Simulation summary

Q: What does r2SCAN with semicore states give for an In atom (bonded to 5 O at 2.02 to 2.22 Å) in low-density amorphous InGaZnO₄ (4.75 g/cm³) (sample 7, generated by quenching, no defect introduced) (remark: such values missed their lab check, which had only other elements; a learned potential made the glass)?
A: The QCC C_Q for In-115 is -222 MHz.

Q: What does rev-vdW-DF2//r2SCAN+rVV10 give for the etch step (*O)3SiH + HF(g) → (*O)2SiHF + *OH (HF breaking the Si-O back bond) on α-cristobalite SiO2(101) with 4.9 Si-H per nm² (1.63 nm² surface cell) (remark: not checked against measurements)?
A: The reactant adsorption energy (negative if bound) is -0.29 eV, the ΔE (separated reactants → product) is 0.15 eV and the reaction energy E_rxn of product formation at the best site located, referenced to infinitely separated reactants is -0.34 eV.